Within r²SCAN, V_La⁰ (site 2 of 3) in LaY (R3m, #160) (24-atom cell) is found to have a mean outward shift of the defect site's first shell of neighbours of 0.001 Å and a largest shift of a host atom of 0.056 Å.
Within GGA-PBE, the (10-10) surface of TaN (P63/mmc) (10.1 Å film) is found to have a theoretical band gap of 0.00 eV. Measurements on bulk TaN (ε, hexagonal B35) find a band gap of 0 eV (a metal, no gap).